KCu3S2 (No. 12) was studied in PBEsol, where its formation energy equals -0.50 eV per atom.
Within SevenNet-0 (machine-learned potential), Bi4O4IBr3 (Pm) is found to have an average volume per atom of 24.1 Å3/atom.
Within PBE, the (100) facet of Al3In (No. 139) (10.5 Å thin film) is found to have an E_vac − E_F of 4.25 eV.
The (100) surface of Nb3V (Pmma) (9.6 Å film) was studied in r²SCAN, where its computed bandgap equals 0.00 eV.
Within LDA, the (11-20) facet of Y2Ni2BiSb (No. 160) (6.7 Å thin film) (remark: doubtful: it includes the strain energy of another functional's geometry) is found to have a surface energy σ of 1.59 J/m².
Within AM05, In6Al2SbAs7 (No. 38) is found to have a mixing enthalpy with respect to Pmm2 In3AlSb4 and Pmm2 In3AlAs4 of 9.051 meV per atom.
The neutral Mg_Ti defect in inverse spinel Mg2TiO4 (No. 74) (relative to the pure elements, supercell of 28 atoms) was studied in PBEsol (remark: doubtful: it includes the strain energy of another functional's geometry), where its energy of formation equals 6.58 eV.
The (100) surface of Na4MgTe2Cl2 (I4/mmm) (5.9 Å film) was studied in LDA (remark: doubtful: it includes the strain energy of another functional's geometry), where its surface energy σ equals 0.19 J/m².
The neutral V_O defect (site 4 of 6) in La3YO6 (No. 156) (relative to the pure elements, supercell of 30 atoms) was studied in SevenNet-0 (machine-learned potential), where its energy of formation equals 6.29 eV.
Within revPBE, the (11-20) facet of Al2NP (No. 156) (3.5 Å thin film) (remark: doubtful: it includes the strain energy of another functional's geometry) is found to have a surface energy σ of 0.25 J/m².
The Zn_Si defect (site 1 of 5) in W4GeSi7 (No. 38) (1 in every 21 substituted) was studied in PBEsol, where its electronic DOS in a window of about ±0.4 eV centered on the Fermi energy equals 0.222 states/eV per atom.
The Bi_Se defect (site 2 of 4) in Pt5S2Se8 (No. 164) (1 in every 32 substituted) was studied in SevenNet-0 (machine-learned potential) (remark: doubtful: it includes the strain energy of another functional's geometry), where its energy of substitution equals 0.01 eV.